At the r²SCAN+SOC level, Y2FeAl8 (P4/mmm, #123) shows an orbital moment of Fe for c-axis magnetisation of 0.038 μB and a m_L(Fe) with spins along the a direction of 0.054 μB.
According to r²SCAN+rVV10, CsHgN (C2/m, #12) has a density of states at the Fermi energy including spin-orbit interaction of 0.65 per eV per atom.
At the r2SCAN meta-GGA level, Hf4NiIr3 (I4/mmm) shows a magnitude of C_Q(Ni) of 0.799 MHz and a highest nuclear quadrupole resonance frequency of nickel of 0.400 MHz.
At the r2SCAN meta-GGA level, La6CoRh2Ir (R3, #146) shows a magnitude of C_Q(Ir) of 263 MHz and a highest nuclear quadrupole resonance frequency of iridium of 131 MHz.
At the r²SCAN+U shifted to the HSE06 gap level, Zn2Fe3VO8 (C2/m, #12) shows a photon energy hν at the 10 per micron onset of direct absorption of 2.46 eV and an absorption coefficient at 589 nm from direct transitions of 2.3 per μm.
At the r²SCAN+rVV10 level, Dy(OH)2Cl (P21/m, #11) (at 300 K) shows a cutoff frequency for 90% of the phonon heat transport in 100 nm grains of 206 cm⁻¹.
According to HSE06 hybrid DFT, a tungsten atom occupying a germanium site (WGe) in amorphous GeO2 (remark: this method missed its lab check; a learned potential made the glass; often inside a band) has a 1σ site-to-site variation in the vertical trap level above E_V, charge state change +1 to 0 of 0.15 eV.
At the r²SCAN+SOC level, MnFeIrAl (F-43m, #216) shows an Al orbital moment for magnetization along [110] of -0.001 μB.